Computed values

Compound & System & Functional & Remark & Result \\
\hline
Q³ α-cristobalite SiO$_{2}$(101) surface (4.9 SiOH nm⁻²) & band of the antisymmetric Hf-Cl stretch of Cl bonded to Hf (mixed with the torsion of OH bonded to Si; one mode per cell) at the reacting site before the step O-HfCl3* + H → O-HfCl2* + HCl (earlier: HfCl4 binds at O-H and loses Cl as HCl), cell covering 1.6 square nanometres & r2SCAN+rVV10 & - & mean bond length ⟨r⟩ of the stretching bonds 2.366 angstrom; interatomic force constant along the bond axis, from the Cartesian Hessian 12.0 eV/Å² \\
bare Rh(111) surface & band of the symmetric C-H stretch of CH3 bonded to Al (one mode per cell) at the reacting site after the step AlMe3 → AlMe2* + Me*, cell covering 1.0 square nanometres & r2SCAN+rVV10 & the product may have lower forms & mean bond length ⟨r⟩ of the stretching bonds 1.095 angstrom; interatomic force constant along the bond axis, from the Cartesian Hessian 30.0 eV/Å² \\
bare Ir(111) surface & band of the antisymmetric C-H stretch of CH2 bonded to C and Ir (one mode per cell) at the reacting site after the step ZnEt* → Zn* + Et* (earlier: ZnEt2 dissociates at its bond to Et), cell covering 1.0 square nanometres & r2SCAN+rVV10 & the product may have lower forms & mean bond length ⟨r⟩ of the stretching bonds 1.095 angstrom \\
amorphous InGaZnO$_{4}$ surface with 6.9 OH groups per nm² & band of the symmetric N-C stretch of CH2 bonded to C and N (mixed with the N-Si stretch of SiH2 bonded to N and O; rock of CH3 bonded to C; the lower in wavenumber of 2 such; one mode per cell) at the reacting site before the step O-SiH2(NEt2)* + H2O → O-SiH2(OH)* + HNEt2 (earlier: SiH2(NEt2)2 binds at O-H and loses NEt2 as HNEt2), cell covering 1.2 square nanometres & DFT (PBEsol) & one small patch, and a learned potential made the glass & mean bond length ⟨r⟩ of the stretching bonds 1.470 angstrom \\